- InGaZnO₄ (amorphous, quench rate = 270 K/ps), O atom (bonded to 3 Ga; 2.78 Å from the defect) at an O vacancy holding one H (charge +1; as H on metal; the missing O was bonded to 1 In, 1 Ga and 2 Zn; nearest metals Ga at 1.9 Å, In at 2.2 Å, Zn at 2.3 Å, Zn at 2.5 Å and Zn at 3.6 Å): LAK on r2SCAN geometries (remark: such values missed their lab check; a learned potential made the glass; includes a lasting rearrangement of the glass) electric quadrupole coupling constant C_Q of the O-17 nucleus 4.67 MHz